optB88-vdW//rev-vdW-DF2 run on AlH2Cl* → AlH2* + Cl* on Ru(0001) (remark: this method puts whole depositions too far uphill) finished: Δ_rE for separately adsorbed species = 0.33 eV
r2SCAN+rVV10//rev-vdW-DF2 run on MoO2F2* → MoO2F* + F* on Mo(321) (remark: this method puts whole depositions too far uphill) finished: Δ_rE for separately adsorbed species = -0.66 eV